DFT results

- Na2ZrMoO6 (space group R3): DFT (PBEsol) (remark: without LO-TO splitting) highest optical phonon frequency at Γ 883 cm^-1
- tantalum mononitride (space group I4$_{1}$md), biaxially strained by +1% in the (001) plane: GLLB-SC hole eff. mass (directional harmonic avg.) 0.225 mₑ
- TaO$_{4}$ (space group P4/mcc): DFT (PBE) density of states N(E) averaged over approximately E$_{F}$ ± 0.4 eV 0.207 states/eV per atom
- CrZn$_{3}$As$_{2}$Cl$_{2}$ (space group Cmm2), +6.75% shear deformation between [010] and [001]: DFT-LDA magnetic moment 0.49 Bohr magnetons per atom
- Al2AsSb (space group P-4m2), +2% uniaxial strain along [110]: PET-MAD-S 1.6 (machine-learned potential) strain energy 1.999 meV per atom, uniaxial stress σ (positive in tension) 1.227 GPa
- Al3N2P (space group P3m1): DFT (PBEsol) (remark: doubtful: the result may have an error that comes from the set-up or the analysis) average distance from the Al site to the atoms in its nearest-neighbour shell 2.022 Å
- AgCu$_{6}$In$_{5}$ (space group P3m1), pressurized to 8 GPa: DFT (r2SCAN) volume per atom 16.2 Å3/atom
- Ce$_{3}$TiO$_{8}$ (space group C2/m): HSE03 calculated minimum direct band gap 3.156 eV